First-principles data

2H-Se2W (at 1.5 GPa) was studied in r²SCAN+D3(BJ), where its ΔV/V_0 equals -2.985 %.

N2OTi2 (space group I4/mmm, No. 139) (on the lattice of Zr2N2O) was studied in HSE06, where its theoretical E_g equals 1.86 eV.

Within PBEsol, Na2SSe3SnZr (space group Pm, No. 6) is found to have a ΔE_f of -1.11 eV atom⁻¹.

Within PET-OMAD-S (machine-learned potential), ordered In0.5Al0.5Y2Zn (space group R-3m, No. 166) is found to have a volume of 23.1 Å³ per atom.

Within PET-MAD-S 1.6 (machine-learned potential), Bi2LaPSbY3 (space group Pm, No. 6) is found to have a compression modulus of 55 GPa.

CGaNbTi (space group P-3m1, No. 164) was studied in HSE06, where its theoretical E_g equals 0.00 eV.

ThCr2Si2-type As2BaRh2 was studied in PBEsol, where its volume equals 20.6 Å³ per atom.

Au9LiPt2 (space group P-3m1, No. 164) was studied in LDA, where its ΔE_f equals -0.12 eV atom⁻¹.

Within r2SCAN, Cd2Zn5Te7 (space group R3m) is found to have a volume of 30.4 Å³ per atom.

Within r2SCAN, Al5Mn (space group P-62m, No. 189) (+0.5% biaxial strain in the (0001) plane) is found to have a min. optical phonon freq. at Γ (imag. as negative) of 181.3 cm⁻¹.

Mn3HgTe4 (space group Pm) was studied in HSE03 (remark: not the ground state), where its largest on-site spin moment equals 4.541 Bohr magnetons.

Au5Ni (space group P4/mmm, No. 123) was studied in r2SCAN, where its D(E) averaged from about 0.2 eV below to about 0.2 eV above E_F equals 0.431 states/eV per atom, its Hill shear modulus equals 27.79 GPa, its Hill Young's modulus E_H equals 78.84 GPa, its single-crystal elastic constant C11 equals 193.8 GPa, its single-crystal elastic constant C12 equals 137.2 GPa and its single-crystal elastic constant C13 equals 152.7 GPa.

Within AFQMC, H2NNa (space group Pmmn, No. 59) is found to have an energy of cohesion of 3.066 eV atom⁻¹.

Within MS0, B2NiW (space group Pm, No. 6) is found to have a volume of 9.2 Å³ per atom.

MgY2Te4 (space group R-3m) (on the lattice of MgBi2Te4) was studied in HSE06+D3, where its theoretical E_g equals 1.74 eV.

ordered In1.5Ga0.5NAs (space group Cm, No. 8) (+1% biaxial strain in the (010) plane) was studied in GAM (remark: without LO-TO splitting), where its maximum zone-center phonon frequency (no LO-TO splitting) equals 452 cm⁻¹.

Be5CdTe6 (space group P31m, No. 157) was studied in PBEsol (remark: without LO-TO splitting), where its maximum zone-center phonon frequency (no LO-TO splitting) equals 489 cm⁻¹.

AlO4W (space group Cmmm, No. 65) (+2.4% biaxial strain in the (010) plane) was studied in rSCAN, where its D(E) averaged from about 0.2 eV below to about 0.2 eV above E_F equals 0.168 states/eV per atom, its strain-induced change in total energy equals 20.29 meV atom⁻¹ and its average in-plane normal stress (+ tensile, − compressive) equals 13.40 GPa.

MgO4Se (space group I-4, No. 82) (-0.75% biaxial strain in the (001) plane) was studied in r2SCAN, where its min. optical phonon freq. at Γ (imag. as negative) equals 100.1 cm⁻¹, its average electronic part of the relative permittivity equals 2.117, its directionally averaged long-wavelength refractive index equals 1.455 and its refractive index difference n_e − n_o equals 0.006.

Within PBEsol, Co2Ni3Cu (space group P4/mmm) is found to have a theoretical E_g of 0.00 eV.

Ag2HgPbS2Te2 (space group Fmm2, No. 42) was studied in PBEsol, where its ΔE_f equals -0.07 eV atom⁻¹.

Within PBEsol, Cd4S5Te2Zn3 (space group R3m, No. 160) (at 1.5 GPa) is found to have a min. optical phonon freq. at Γ (imag. as negative) of 14.23 cm⁻¹.

AlGaNP (space group P3m1, No. 156) was studied in PBEsol, where its Hill shear modulus equals 50.66 GPa, its Hill Young's modulus E_H equals 131.7 GPa, its single-crystal elastic constant C11 equals 162.8 GPa, its single-crystal elastic constant C12 equals 81.41 GPa, its single-crystal elastic constant C13 equals 62.13 GPa and its single-crystal elastic constant C33 equals 262.6 GPa.

BGaP2 (space group P-4m2, No. 115) was studied in HSE06, where its min. optical phonon freq. at Γ (imag. as negative) equals 180.2 cm⁻¹.